Formula; Symmetry; Case; Functional; Remark; Result; experiment
orthorhombic magnesium silicon nitride; -; Nb incorporated on the Si sublattice, 1 out of 8; HISS; -; "computed max. energy gap near EF 2.927 eV; computed HOMO-LUMO gap 2.650 eV; total spin magnetic moment of the cell 1 μB"; undoped MgSiN2 (Pna21): band gap = 5.6 eV (X-ray emission and absorption)
monoclinic CoFe3; No. 12; Zn incorporated on the Fe sublattice (site 2 of 3), 1 out of 24; DFT-PBEsol; -; "lattice constant a 5.621 Å; unit-cell edge length b 11.20 Å; c 2.799 Å; average distance from the dopant site to its 8 nearest neighbors 2.469 Å; relative change in volume per atom 0.150 %"; -
(11-20) hexagonal Pt2SrSi surface; No. 180; 10.3 Å thick film; hybrid DFT (HSE06); -; electron work function 3.69 eV; -
cubic HfBa6O8; No. 225; -; WC; -; computed band gap Eg 2.61 eV; -
beta-FeB; Pnma; (001) surface, 5.9 Å film; DFT-PBEsol; -; surface energy γ 3.23 J m-2; -
RbK2SbBr6; R3; -; r2SCANh; -; "computed max. energy gap near EF 4.013 eV; computed HOMO-LUMO gap 4.013 eV"; -
MnNiF6; R-3; Ti substituting for Mn, 1 in 4; MVS; -; "total spin magnetic moment of the cell 17 μB; largest on-site spin moment 3.046 μB"; -
orthorhombic La2GeS5; No. 55; neutral Li in an interstitial position, pure-element reservoirs, 32-atom supercell; r2SCAN-L; doubtful: it includes the strain energy of another functional's geometry; ΔEf -1.72 eV; -
rhombohedral Al7Ag2La3; No. 166; Pb incorporated on the Ag sublattice, 1 out of 8; r2SCAN+rVV10; -; substitutional energy 1.18 eV; -
tetragonal GaPd3Pt12; No. 123; -; DFT-PBEsol; -; density of states within about 0.4 eV of the Fermi energy 1.251 states/eV per atom; -
cubic ordered Mg0.75Cd1.25Si; No. 215; -; SCAN; -; "589 nm reflectivity 53.55 %; optical extinction coefficient at a wavelength of 589 nm 2.410; optical extinction coefficient at a wavelength of 193 nm 2.074"; -
rhombohedral ordered YP0.8Sb0.2; No. 166; -; DFT (r2SCAN); -; density of states within about 0.4 eV of the Fermi energy 0.141 states/eV per atom; -
cubic Cs2GeBr6; No. 225; -; PET-OMAD-S+D3(BJ) (machine-learned potential); -; "Hill shear modulus 10.17 GPa; Young's modulus (Voigt–Reuss–Hill average) 25.56 GPa; stiffness matrix element C11 26.33 GPa; stiffness matrix element C12 13.11 GPa; stiffness matrix element C44 13.57 GPa; Voigt-Reuss-Hill Poisson ratio ν_VRH 0.257"; -
monoclinic Li4Ge2S5O; No. 8; -; DFT (r2SCAN); -; V/N 18.1 Å³ per atom; -
tetragonal Fe2LaKO6; No. 123; -; DFT (r2SCAN); -; "lattice constant a 3.841 Å; c 7.666 Å"; -
orthorhombic NiMnS4; No. 74; N incorporated on the S sublattice (next to 2 Mn and 1 Ni), 6.25% N substitution; HISS; not the ground state; "density of states within about 0.4 eV of the Fermi energy 0.131 states/eV per atom; degree of spin polarisation around EF 97.95 %; total spin magnetic moment of the cell 11 μB; largest on-site spin moment 3.516 μB"; -